{"formula": "monoclinic bismuth iridium oxide (Bi2IrO5)", "sg": "C2/c", "xc": "r2SCAN+rVV10", "mean atomic volume [Å^3/atom]": 13.8}
{"formula": "trigonal palladium telluride (Pd5Te4)", "sg": "P3", "xc": "r2SCAN+rVV10", "mean atomic volume [Å^3/atom]": 22.6}
{"formula": "orthorhombic strontium copper oxide (SrCuO)", "sg": "Cmcm", "xc": "DFT (r2SCAN)", "mean atomic volume [Å^3/atom]": 15.4}
{"formula": "tetragonal potassium vanadium oxide (KV2O5)", "sg": "P4/n", "xc": "r2SCAN+U", "mean atomic volume [Å^3/atom]": 16.8}
{"formula": "cubic vanadium nickel germanide (V3Ni2Ge)", "sg": "Fd-3m", "xc": "DFT (r2SCAN)", "mean atomic volume [Å^3/atom]": 12.9}
{"formula": "hexagonal zinc iron scandium oxide (Zn4FeScO7)", "sg": "P63/mmc", "xc": "r2SCAN+U", "mean atomic volume [Å^3/atom]": 11.7}
{"formula": "monoclinic bismuth selenide (Bi4Se5)", "sg": "P21/m", "xc": "r2SCAN+rVV10", "mean atomic volume [Å^3/atom]": 29.6}
{"formula": "hexagonal magnesium tin antimonide (MgSn2Sb2)", "sg": "P63/mmc", "xc": "r2SCAN+rVV10", "mean atomic volume [Å^3/atom]": 28.4}